Computed values

- Sc6TeO12 (#148): r2SCAN meta-GGA static dielectric constant 17.8
- NaAgMoO4 (#62): HSE06 hybrid DFT electronic permittivity 3.36, refractive index 1.83, birefringence 0.125, reflectance below the gap 0.086, electronic polarisability 10.7 Å³ per formula unit